First-principles data

tetragonal ZrO2, (100) surface, 3.6 Å film; PBEsol; electron affinity 2.7 eV; vs observed: ZrO2 (phase not stated): electron affinity = 2.5 eV
Ag2F (P-3m1), (10-10) surface, 12.5 Å film; PBE; density of states within about 0.2 eV of the Fermi energy 0.106 states/eV per atom
LuAgV4O12 (No. 2), neutral Vac_{O} defect (site 6 of 6), 36-atom cell; PBEsol; total magnetization of the cell 2 μ_B
GeS, Sb_{S} defect in a sheet, 12.5% Sb; LDA; work function φ 4.9 eV
ordered In0.5Al0.5N (No. 33); r2SCAN; computed widest band gap in the vicinity of the Fermi level 2.069 eV; computed energy of the lowest unoccupied state relative to the highest occupied state 2.069 eV; vs observed: In0.5Al0.5N (alloy, wurtzite, P63mc): optical gap = 2.56 eV (film, sputtered on sapphire, degenerate n-type 10^20-10^21 cm-3, Burstein-Moss shifted)
Zr, (0001)-oriented film, about 13 Å thick, with Nb for the outermost Zr; BLYP; computed electronic band gap 0.0 eV
Ta2NbN3 (No. 190), neutral N_{i} defect, 36-atom cell; PBEsol; max. displacement of host atoms 0.088 Å
Mn2As, (100)-oriented film, about 7 Å thick, with Cu for the outermost Mn; PBEsol; ⟨dNN⟩ 2.405 Å; thickness excluding van der Waals radii 5.573 Å; nearest-neighbour distance from a substitution site to the rest of the slab 2.438 Å